Calculated properties

According to PBEsol, randomly placed Zn atoms on Al sites in Al3Sc in Pm-3m (12.0 per 100 lattice sites, or 16% of the Al sites) has a root-mean-square displacement of atoms from their ideal lattice positions of 0.03 angstrom and a maximum principal strain of any cell against the equal-volume ideal crystal, uncertainty up to 2 percentage points of 0.1 %.